Computed values

Task: estimate the SevenNet-l3i5 (machine-learned potential) result for BaSrTiSnO₆ (I-4, no. 82).
Answer: lowest optical phonon frequency at Γ (imaginary shown as negative) 18.11 1/cm

Task: estimate the DFT-r2SCAN result for In₂GaAs₂Sb (P-3m1, no. 164) ((0001) plane strained biaxially by -2.4%).
Answer: lowest optical phonon frequency at Γ (imaginary shown as negative) 61.51 1/cm

Q: What does DFT-PBEsol give for 2H-GaP?
A: The lowest optical phonon frequency at Γ (imaginary shown as negative) is 73.41 1/cm.

Q: What does PET-MAD-S 1.6 (machine-learned potential) give for CuInS₂ (C2/m, no. 12)?
A: The lowest optical phonon frequency at Γ (imaginary shown as negative) is 21.92 1/cm.

Q: What does PET-OMat-S (machine-learned potential) give for CoPt₃GeSi₃ (Pm, no. 6)?
A: The lowest optical phonon frequency at Γ (imaginary shown as negative) is 44.96 1/cm.

Q: What does PET-OMat-S (machine-learned potential) give for HfZrTiN₃ (P3m1, no. 156)?
A: The lowest optical phonon frequency at Γ (imaginary shown as negative) is 118.0 1/cm.

Q: What does PET-MAD-S 1.6 (machine-learned potential) give for Na₂MgZnAs₂ (P-4m2, no. 115) ((001) plane strained biaxially by +2%)?
A: The lowest optical phonon frequency at Γ (imaginary shown as negative) is 94.58 1/cm.

Task: estimate the PET-OMAD-S (machine-learned potential) result for cubic perovskite CaMoO₃.
Answer: lowest optical phonon frequency at Γ (imaginary shown as negative) -82.23 1/cm

Task: estimate the EAM (force field) result for TiCoAl₂ (I4/mmm, no. 139) (remark: doubtful: it relaxed to a cell whose proportions differ from the given one's by over 8%).
Answer: lowest optical phonon frequency at Γ (imaginary shown as negative) 138.0 1/cm

Task: estimate the SevenNet-0 (machine-learned potential) result for ε-FeSi (P213).
Answer: lowest optical phonon frequency at Γ (imaginary shown as negative) 111.4 1/cm

Task: estimate the DFT-PBEsol result for Y₆ScAlN₈ (C2/m, no. 12).
Answer: lowest optical phonon frequency at Γ (imaginary shown as negative) -38.17 1/cm

Q: What does SevenNet-l3i5 (machine-learned potential) give for GeSiO4 (Cmmm)?
A: The lowest optical phonon frequency at Γ (imaginary shown as negative) is 190.1 1/cm.

Task: estimate the SevenNet-0 (machine-learned potential) result for TaWMo₂N₂ (P2₁/m, no. 11).
Answer: lowest optical phonon frequency at Γ (imaginary shown as negative) 55.67 1/cm

Q: What does PBE+D3(BJ) give for WMoS₂Se₂ (R3m, no. 160) (under 2 GPa pressure)?
A: The lowest optical phonon frequency at Γ (imaginary shown as negative) is 37.35 1/cm.

Task: estimate the EAM (force field) result for L12 Ni₃Fe (under 2.5 GPa pressure).
Answer: lowest optical phonon frequency at Γ (imaginary shown as negative) 293.5 1/cm

Task: estimate the MACE-MPA-0 (machine-learned potential) result for In₂GaAlO₄ (P-3m1, no. 164).
Answer: lowest optical phonon frequency at Γ (imaginary shown as negative) 42.99 1/cm

Q: What does PET-OMAD-S (machine-learned potential) give for K6Cl5I (Cmmm)?
A: The lowest optical phonon frequency at Γ (imaginary shown as negative) is 30.86 1/cm.

Q: What does PET-OMat-S (machine-learned potential) give for MnNiF₄ (Cmmm, no. 65)?
A: The lowest optical phonon frequency at Γ (imaginary shown as negative) is 61.98 1/cm.

Task: estimate the DFT-PBEsol result for GaAl₂P₂As (Imm2, no. 44) (+1.5% shear, axes [001] and [100]).
Answer: lowest optical phonon frequency at Γ (imaginary shown as negative) 97.11 1/cm

Task: estimate the rVV10 result for BN (P6₃/mmc, no. 194).
Answer: lowest optical phonon frequency at Γ (imaginary shown as negative) 36.09 1/cm

Task: estimate the GFN1-xTB (tight binding) result for Ge₃C (P-4m2, no. 115).
Answer: lowest optical phonon frequency at Γ (imaginary shown as negative) 78.39 1/cm

Q: What does DFT-PBE give for C15 LaNi₂ ((111) plane strained biaxially by +0.5%)?
A: The lowest optical phonon frequency at Γ (imaginary shown as negative) is 95.50 1/cm.

Task: estimate the SevenNet-0 (machine-learned potential) result for KAlHf₂O₆ (P4/mmm, no. 123).
Answer: lowest optical phonon frequency at Γ (imaginary shown as negative) -332.1 1/cm

Task: estimate the MACE-MPA-0 (machine-learned potential) result for Hf₃NbO₈ (Amm2, no. 38).
Answer: lowest optical phonon frequency at Γ (imaginary shown as negative) 71.88 1/cm